Calculated properties

La$_3$InSe$_6$ (Cmc2$_1$)
functional: r2SCAN+rVV10
m$_e$* along c: 0.51 mₑ
effective electron mass in the b direction: 1.3 mₑ
electron effective mass along a: 2.8 mₑ